Calculated properties

DFT (r2SCAN) predicts that Sc7SiS5 in Cmcm, no. 63 has a maximum ρλ over the transport axes of 33.7 ×10⁻¹⁶ Ω m².

DFT (r2SCAN) predicts that Y3Pt4Si2 in C2/m has a d_NN(Pt–Si) of 2.39 Å and a d_NN(Y–Pt) of 2.90 Å.

r2SCAN+rVV10 gives Ag2BaGeSe2S2 in C2, no. 5 a stiffness matrix element C11 of 67.3 GPa, a stiffness matrix element C12 of 35.9 GPa, a stiffness matrix element C13 of 38.8 GPa, a stiffness matrix element C22 of 55.9 GPa, a stiffness matrix element C23 of 38.2 GPa and a stiffness matrix element C33 of 80.2 GPa.

r2SCAN+U predicts that MnCu2YSr2O7 in Ima2, no. 46 has a theoretical electronic band gap of 0.46 eV.

DFT (r2SCAN) predicts that YMg3Ir in P21/m (remark: metallic, and in good metals electrons carry most of the heat) has a Pugh's ratio B/G of 3.33, a longitudinal sound velocity v_L of 3.89 km/s, a transverse speed of sound of 1.80 km/s, a mean sound velocity v_m of 2.03 km/s, a Debye temperature (Θ_D) of 216 K and a κ_L,min of 0.53 W/m·K.

DFT (r2SCAN) predicts that HfY7 in Fm-3m, no. 225 has a heat of formation of 0.15 eV per atom.

DFT (r2SCAN) predicts that Ga3Zn2Ag in Fddd, no. 70 has a V_zz(Ag) of -8.03 ×10²¹ V/m², an Ag quadrupolar asymmetry parameter η_Q of 0.24, a V_zz(Zn) of -4.94 ×10²¹ V/m², a Zn quadrupolar asymmetry parameter η_Q of 0.42, a modulus of the zinc nuclear quadrupole coupling e²Qq/h of 14.6 MHz and a highest NQR transition frequency for Zn of 4.24 MHz.

r2SCAN shifted to the HSE06 gap predicts that NaFeTiS3 in P21/m has a RI (long-wavelength limit) of 3.03, an electronic part of the relative permittivity (ε_el) of 9.19, an optical constant n at 589 nm of 3.51, an optical birefringence (λ → ∞) of 0.839, a birefringence value (Δn) at λ = 589 nm of 1.515 and a direct-transition absorption onset at α = 1 × 10⁴ cm⁻¹ of 1.06 eV.

r2SCAN+U predicts that CoCuNaO4 in P2/m, no. 10 has a heat of formation of -1.07 eV per atom.

r2SCAN shifted to the HSE06 gap gives Gd4GeO8 in Pnma, no. 62 a direct-transition absorption onset at α = 1 × 10⁴ cm⁻¹ of 5.54 eV, a theoretical offset of the absorption onset above the band gap of 0.60 eV, a direct-transition absorption onset at α = 10 × 10⁴ cm⁻¹ of 6.00 eV, a direct optical absorption coefficient α at λ = 589 nm of 0.00 per μm and an ideal solar cell efficiency for a 0.5 μm thick absorber with direct absorption only of 0.0 %.

DFT (r2SCAN) gives Cd2PdCa in Pnma, no. 62 a d_NN(Pd–Cd) of 2.77 Å and a d_NN(Ca–Pd) of 2.94 Å.

DFT (r2SCAN) gives SmCoSi3 in I4mm a Re ε_r at 633 nm wavelength of 1.7 and an absorptive part ε_2 of the complex permittivity for 633 nm light of 27.

DFT (r2SCAN) gives Mg5P8 in C2/m, no. 12 a shear elastic modulus of 48.5 GPa, an elastic modulus of 117 GPa, a Poisson coefficient of 0.21, a density of 2.57 g/cm3, a modulus of hydrostatic compression of 66.9 GPa and a universal anisotropy index A^U of 0.05.

DFT (r2SCAN) gives GaLaCaO4 in Pnma, no. 62 a V_zz(Ca) of 2.90 ×10²¹ V/m², a Ca quadrupolar asymmetry parameter η_Q of 0.87, a modulus of the calcium nuclear quadrupole coupling e²Qq/h of 2.86 MHz, a highest NQR transition frequency for Ca of 0.564 MHz, a V_zz(La) of 13.0 ×10²¹ V/m² and a La quadrupolar asymmetry parameter η_Q of 0.09.

r2SCAN+U shifted to the HSE06 gap predicts that Rb2FeO4 in Pnma has a refractive index n_a at 589 nm of 1.96, a n_b(589 nm) of 1.94 and a refractive index at 589 nm for light polarized along c of 1.93.

DFT (r2SCAN) predicts that NbFe2Ni8 in C2/m has a Fermi-level DOS projected onto Nb 4d orbitals (per eV per Nb atom) of 0.80, a Fermi-level DOS projected onto Fe 3d orbitals (per eV per Fe atom) of 0.57 and a Fermi-level DOS projected onto Ni 3d orbitals (per eV per Ni atom) of 0.74.